[RPBE//rev-vdW-DF2] reaction HCOOH* → HCO* + OH* on Ru(0001) precovered with 2.9 tmm per nm², 1.02 nm² cell, tmm: trimethylenemethane (remark: any barrier to entering the layer is left out): energy of the activated complex relative to the reactant in the gas phase = 1.29 eV
[rev-vdW-DF2] MoCl₅* → MoCl₄* + Cl* on Mo(110) already carrying 14.3 × 10¹⁴ Al adatoms/cm², lateral cell area: 1.12 nm² (remark: this method missed its lab check on clean surfaces' barriers): energy of the activated complex relative to the reactant in the gas phase = -4.21 eV